formula	symmetry	case	theory	remark	result
gas-phase reaction Sn(OiPr)2 → Sn(OH)(OiPr) + propene	-	-	ωB97M(2)//PBE0-D3(BJ)	not checked against measurements	one-step activation enthalpy at 298 K 254.4 kJ mol⁻¹
gaseous InF	-	name: indium monofluoride	ωB97M-V//ωB97X-D3(BJ)	-	ΔE for cation relaxation from the neutral equilibrium structure -0.06 eV; ΔE for anion relaxation from the neutral equilibrium structure -0.04 eV
gas-phase electron-impact dissociative ionization Mo(CF<sub>3</sub>)F<sub>5</sub> + e⁻ → Mo(CF<sub>3</sub>)F<sub>4</sub>⁺ (rearranged) + F + 2e⁻	-	-	PBE0-D3(BJ)//ωB97X-D3(BJ)	not checked against measurements	thermochemical threshold E<sub>th</sub>(0 K) 12.53 eV
aqueous half-reaction [Au(C2O4)(OH)(H2O)] + 2 e⁻ ⇌ [Au(C2O4)(OH)]²⁻ + H2O	-	ligand, in any protonation state: oxalate	ωB97M-V/SMD//B3LYP-D4 with no outer waters and a literature proton hydration energy	this method missed its lab check; the method's mean absolute error on like measurements is 0.49 V	standard reduction potential on the SHE scale 1.12 V
amorphous Si<sub>3</sub>N<sub>4</sub> film surface with NH<sub>2</sub> and NH site densities of 4.3 and 4.3 nm⁻², respectively	-	reaction N-H* + Hf(NMe2)4 → N-Hf(NMe2)3* + HNMe2 (Hf(NMe2)4 = tetrakis(dimethylamido)hafnium) at a full inhibitor layer of butanoic acid (bound by nPrCOOH + NH2* → C4H7O2* + NH3; 4.3 per nm²), less one molecule per cell,, 1.16 nm² of surface per supercell	HSE06-D3(BJ)//r2SCAN+rVV10	not checked against measurements; its edge-sharing tetrahedra may be unusually reactive; one patch of a glass that a learned potential made; the slab has a lower form	adsorbed-product state energy with respect to the isolated reactants 1.31 eV
SiO<sub>2</sub> (amorphous, surface OH: 4.1 nm⁻²)	-	band of the O-H stretch of hydrogen-bonded OH bonded to Si (the lower in wavenumber of 2 such; one mode per cell) at the reacting site before the step O-H* + Hf(NEtMe)4 → O-Hf(NEtMe)3* + HNEtMe, computational cell 1.5 nm² in area	rev-vdW-DF2	such values missed their lab check in r2SCAN+rVV10; one small patch, and a learned potential made the glass	harmonic vibrational wavenumber ν̃ 3288 1/cm
O<sub>3</sub>(a) → O<sub>2</sub>(a) + O(a) on the Rh(111) surface with a preadsorbed oxygen density of 9.9 atoms/nm²	-	slab area 1.01 × 10⁻¹⁴ cm² per cell	optB88-vdW//rev-vdW-DF2	the same calculation in rev-vdW-DF2 missed its lab check on clean surfaces' barriers; the layer rearranges into a higher form than its reference, and a lower one may exist; the saddle has no imaginary mode on a rigid slab; the search may have missed a lower arrangement of the layer	reverse activation energy relative to the separately adsorbed products 1.48 eV
Ge–Pt pair (neutral atoms, isolated)	-	lowest of the calculated electronic states	scalar-relativistic r2SCAN	-	energy of the second-lowest electron configuration found relative to the lowest at r = 1.3 Å 0.94 eV
N on O's site in amorphous In-Ga oxide (In:Ga = 3:1)	-	at an O site originally bonded to In at 2.13 Å, In at 2.21 Å, In at 2.31 Å, In at 2.64 Å	DD-PBE0	a learned potential made the glass; not checked against measurements, and a related check on crystals missed; a single hole may be bound too weakly; one site in one model	effective correlation energy U_eff 0.59 eV
Ag solute at the Σ7(21-30)[0001] STGB in hcp Ru	-	area per solute atom of 0.61 nm²	RPBE	only its sign in r2SCAN was checked against measurements; the host has moments that may be an artifact	effect of solute on work of separation, per solute atom, Rice-Wang (positive = cohesion-enhancing, negative = embrittling), ground-state solute site on either fracture surface -1.11 eV
gaseous Zr(NH2)4	-	name: tetraamidozirconium	ωB97M-V without VV10//ωB97X-D3(BJ)	-	net dipole moment 0.00 D
gas-phase dissociative electron attachment e⁻ + GeH3(NEtMe) → GeH3 + NEtMe⁻	-	-	r2SCAN-D4//ωB97X-D3(BJ)	not checked against measurements	thermochemical threshold E<sub>th</sub>(0 K) 2.18 eV
K–Sn pair (neutral atoms, isolated)	-	energies in the center-of-mass system, collision at zero impact parameter, lowest state found	scalar-relativistic ωB97M-V	not checked against measurements	turning-point distance for a collision energy of 1 eV 2.325 Å; turning-point distance for a collision energy of 3 eV 2.110 Å; turning-point distance for a collision energy of 10 eV 1.762 Å; turning-point distance for a collision energy of 30 eV 1.453 Å; turning-point distance for a collision energy of 100 eV 1.123 Å; turning-point distance for a collision energy of 300 eV 0.842 Å
the gas-phase dissociative ionization e⁻ + POF → PO⁺ + F + 2 e⁻	-	-	r2SCAN-D4//ωB97X-D3(BJ)	not checked against measurements	thermochemical threshold E<sub>th</sub>(0 K) 14.19 eV
TaSi2	P6222	Ag on Ta's site	optB86b-vdW on r2SCAN geometries	not checked against measurements	defect formation energy of dissolved Ag, chemical potentials fixed by bulk Ag and bulk Ta 3.70 eV
first transition state in the aqueous cleavage of the Si-O bond of Si(OH)3-OSn(OH)3 (a cluster model of a silicate of Sn) by water	-	3 further explicit waters, in pure water, associative path; at this point: Si-O forms and H transfer	B3LYP-D4/C-PCM	-	Si–O(leaving group) distance 1.715 Å; imaginary-mode frequency ν<sub>i</sub> (magnitude) 555 1/cm; forming Si–O bond distance 1.854 Å; angle between the incoming and leaving groups at the reaction center 85 °